1. molybdenum phosphide (MoP) (space group P-6m2, #187), unsupported 3.02-nm-thick nanosheet with (0001) faces, made, thickness 19 atomic layers, two Mo-terminated surfaces, plus an ordered top-side H adlayer, areal density 5.5 at./nm²: DFT (r2SCAN) DOS at E_F per conductor atom 0.485 states/(eV atom)